Calculated properties

With r2SCAN, we obtain for rhombohedral NiRh$_{4}$Si$_{2}$ (R$\bar{3}$m) (remark: doubtful: a missing or small moment may come from starting with too little spin, or none) a DOS within ~0.2 eV of E$_{F}$ of 0.721 states/eV per atom.

With r2SCAN, we obtain for monoclinic In$_{4}$Au$_{5}$Ni (C2/m) a DOS within ~0.2 eV of E$_{F}$ of 0.406 states/eV per atom.

Calculations on monoclinic CoZrHfSi$_{2}$ (C2/m) with HSE06 yield a DOS within ~0.2 eV of E$_{F}$ of 0.463 states/eV per atom.

Calculations on a (11$\bar{2}$0)-oriented film of Ni$_{2}$TaP$_{2}$ (thickness t ≈ 15 Å (ordered-cell indices)) with vdW-DF-C09 yield a DOS within ~0.2 eV of E$_{F}$ of 0.566 states/eV per atom.

Calculations on tetragonal SnZn$_{2}$Sc$_{2}$ (P4/mbm) with HSE06 (remark: doubtful) yield a DOS within ~0.2 eV of E$_{F}$ of 0.323 states/eV per atom.

With PBEsol, we obtain for the (010) surface of HfNb2TiO8 (Imm2) (10.1 Å film) a DOS within ~0.2 eV of E$_{F}$ of 0.422 states/eV per atom.

Calculations on the (010) surface of FeGaGe (Fddd) (4.3 Å film) with HSE12s yield a DOS within ~0.2 eV of E$_{F}$ of 0.333 states/eV per atom, an electron spin polarization in an energy window around E$_{F}$ of -16.36 % and a max. atomic spin moment m$_{s}$ of 3.169 Bohr magnetons.

Calculations on the (110) surface of AgCuAl3 (I4mm) (4.0 Å film) with mBEEF (remark: doubtful) yield a DOS within ~0.2 eV of E$_{F}$ of 0.436 states/eV per atom.

With rev-vdW-DF2, we obtain for monoclinic Pd$_{2}$Ca$_{2}$Ge(010) surface (C2/c) (11.2 Å thick film) a DOS within ~0.2 eV of E$_{F}$ of 0.517 states/eV per atom.

Calculations on orthorhombic In$_{2}$PdCa(001) surface (Cmcm) (3.9 Å thick film) with r2SCAN+SOC yield a DOS within ~0.2 eV of E$_{F}$ of 1.093 states/eV per atom.

Calculations on a (110) film of CaYS2 (about 11 Å thick ({100} on the underlying cubic axes), with Sr for the outermost Ca) with SOGGA yield a DOS within ~0.2 eV of E$_{F}$ of 0.288 states/eV per atom.

Calculations on tetragonal Hf$_{5}$C$_{4}$N (I4/m) with HSE03 yield a DOS within ~0.2 eV of E$_{F}$ of 0.123 states/eV per atom.

With HSE03, we obtain for orthorhombic Zr$_{4}$Hf$_{4}$Sc$_{3}$(110) surface (Immm) (7.7 Å thick film) a DOS within ~0.2 eV of E$_{F}$ of 1.316 states/eV per atom.

With PBEsol+SOC, we obtain for tetragonal C2RuU2(001) (I4/mmm) (18.5 Å thick film) a DOS within ~0.2 eV of E$_{F}$ of 1.838 states/eV per atom, a max. atomic spin moment m$_{s}$ of 0.904 Bohr magnetons and a largest absolute orbital contribution to an atom's magnetic moment of 1.005 Bohr magnetons.

Calculations on cubic InPtMg(110) surface (F$\bar{4}$3m) (6.7 Å thick film) with r2SCAN (remark: doubtful) yield a DOS within ~0.2 eV of E$_{F}$ of 0.451 states/eV per atom.

With SCAN+rVV10, we obtain for cubic HgTb (Pm$\bar{3}$m) a DOS within ~0.2 eV of E$_{F}$ of 5.037 states/eV per atom, a Fermi velocity averaged over the Fermi surface of 0.771 10⁵ m/s, an electron spin polarization in an energy window around E$_{F}$ of -74.39 % and a max. atomic spin moment m$_{s}$ of 6.078 Bohr magnetons.